Computed values

- Na2SnCl6 (space group R-3), (0001) surface, against: GaAs: r2SCAN+rVV10 IP from the functional used for the slab 8.35 eV, electron affinity calculated with the slab's functional 4.72 eV
- beryllium telluride (BeTe) (space group F-43m), (110) surface: r2SCAN+rVV10 IP from the functional used for the slab 5.44 eV, electron affinity calculated with the slab's functional 3.15 eV
- RbNaO(001) surface (space group P4/nmm): r2SCAN+rVV10 IP from the functional used for the slab 1.70 eV, electron affinity calculated with the slab's functional -1.29 eV
- ScAlCO(11-20) surface (space group P3m1): r2SCAN+rVV10 IP from the functional used for the slab 4.30 eV, electron affinity calculated with the slab's functional 2.86 eV
- GaAlPS (space group P-3m1), (0001) surface: r2SCAN+rVV10 IP from the functional used for the slab 4.84 eV, electron affinity calculated with the slab's functional 3.47 eV
- GaAl₃P₂Se₂(11-20) surface (space group R3m): r2SCAN+rVV10 IP from the functional used for the slab 5.17 eV, electron affinity calculated with the slab's functional 3.73 eV
- ScGeO₂N(10-10) surface (space group P6₃/mmc): r2SCAN IP from the functional used for the slab 5.82 eV, electron affinity calculated with the slab's functional 3.63 eV
- CsTlSnCl6 (space group F-43m), (111) surface, against: GaAs: r2SCAN+rVV10 IP from the functional used for the slab 7.35 eV, electron affinity calculated with the slab's functional 4.40 eV